First-principles data

C4 Ge1 Hf1 Ti2 (P3m1) by GGA-PBEsol → Voigt–Reuss–Hill shear modulus 55.65 GPa, VRH Young's modulus 149.9 GPa, stiffness matrix element C11 263.7 GPa, stiffness matrix element C12 131.7 GPa, stiffness matrix element C13 126.5 GPa
C1 Ga1 O1 Sc1 (R-3m), using the ScAlCO cell parameters by GGA-PBEsol → calculated E_g^dir 1.418 eV
Al5 As1 N3 P1 (Imm2) by PET-OMAD-S (machine-learned potential) → Voigt–Reuss–Hill shear modulus 54.84 GPa, VRH Young's modulus 144.6 GPa, Voigt-Reuss-Hill Poisson ratio ν_VRH 0.319, theoretical Vickers hardness (H_v, empirical model) 8.282 GPa, polycrystalline longitudinal sound velocity 7.864 km s⁻¹, transverse acoustic velocity v_T in polycrystalline form 4.057 km s⁻¹
Al3 Bi1 In4 P6 (Cm) by r2SCAN+D3(BJ)-ATM → effective mass of electrons 0.11 m₀
BaP4 (P21/c) by HSE → mass density 3.131 g/cc, mean nearest-neighbour distance 2.359 Å, lattice parameter along the a axis 6.404 Å, cell parameter along the b axis 5.424 Å, c lattice constant 8.003 Å, angle between the a and c axes of the conventional cell 94.52 deg
Hf1 N2 Zn1 (R-3m) by r²SCAN → lattice parameter along the a axis 3.316 Å, c lattice constant 17.29 Å, mass density 8.227 g/cc, mean nearest-neighbour distance 1.906 Å
Ag1 Al1 Zr1 (P-6m2), uniaxially strained by +1.5% along [0001], zero transverse strain by SOGGA → frequency of the lowest Γ-point optical mode (negative values denote imaginary frequencies) 107.5 cm⁻¹
As1 Ca2 Rb2 Sb1 (P4mm) by PET-MAD-S 1.6 (machine-learned potential) → volume per atom 37.8 Å3/atom
CeIrGa3 (Fmm2) by r²SCAN → volume per atom 19.0 Å3/atom
Al3 As1 Ga1 P2 Sb1 (Pmm2) by PET-MAD-S 1.6+D3(BJ) (machine-learned potential) → polycrystalline longitudinal sound velocity 5.694 km s⁻¹, transverse acoustic velocity v_T in polycrystalline form 3.236 km s⁻¹, Debye temperature (elastic) 377.8 K
Al3 Ga1 Pd4 (Im-3m) by r²SCAN → ΔE_f -0.81 eV per atom
Ge1 O4 Ti1 (I-4m2), -2% equibiaxial strain in (001) by GGA-PBEsol → energy relative to the unstrained structure 8.459 meV/atom, direction-averaged in-plane stress σ_ip (positive for tension) -6.101 GPa